First-principles data

[r2SCAN meta-GGA] LaHg5 (P-62m): share of the equilibrium shape on {0001} = 14.1 %